We ran r2SCAN+rVV10 on monoclinic HfSe3 [P21/m] and found that its work function difference ΔΦ between the two faces of a free-standing layer is 0.00 eV.
When InGa2Te3 [C2/m] is calculated with vdW-DF3-opt2, the work function difference ΔΦ between the two faces of a free-standing layer is 0.00 eV.
When rhombohedral As2SeS2 [R-3m] is calculated with optB86b-vdW, the work function difference ΔΦ between the two faces of a free-standing layer is 0.00 eV.
When triclinic Si4TeS3 [P-1] is calculated with r2SCAN+D4, the work function difference ΔΦ between the two faces of a free-standing layer is 0.18 eV.
We ran r2SCAN+rVV10 on monoclinic Ge2Te3 [C2/m] and found that its work function difference ΔΦ between the two faces of a free-standing layer is 0.00 eV.
We ran r2SCAN+rVV10 on trigonal Sr5Bi2Te2S6 [P-3m1] and found that its work function difference ΔΦ between the two faces of a free-standing layer is 0.00 eV.
When beta-GaS is calculated with vdW-DF3-opt2, the work function difference ΔΦ between the two faces of a free-standing layer is 0.00 eV.
When Sb3AsTe6 [P21/m] is calculated with r2SCAN+D4, the work function difference ΔΦ between the two faces of a free-standing layer is 0.00 eV.